First-principles data

crystal; space group; case; method; remark; total spin-up minus spin-down population of the Hf atoms [electrons]; total spin-up minus spin-down population of the O atoms [electrons]; total spin-up minus spin-down population of the Si atoms [electrons]
hafnium dioxide; Pca2_1; Si-on-Hf substitution, q = -1, S = 1/2, approximately C1 symmetry; PBEsol on HSE06 geometries; the electron may be partly the host's own; 0.08; 0.37; 0.55